[HISS] interstitial O near the interface of Al2O3 on Al0.25Ga0.75N(0001), 4.8 Å into the Al0.25Ga0.75N from interface 1, the Ga face, (0001), of Al0.25Ga0.75N against Al2O3, bonded to 2 Al + 2 Ga at charge +2, bonded to 3 Al at charge -2 (remark: one site in one model; a metastable level in HSE06; includes a wider rearrangement of the stack; the defect moves or rebonds away from this site; the same calculation in HSE06 missed its lab check): Et − Ev (+2/+1), Al0.25Ga0.75N = 1.81 eV, Et − Ev (+1/0), Al0.25Ga0.75N = 1.39 eV, Et − Ev (0/-1), Al0.25Ga0.75N = 4.20 eV, Et − Ev (-1/-2), Al0.25Ga0.75N = 2.98 eV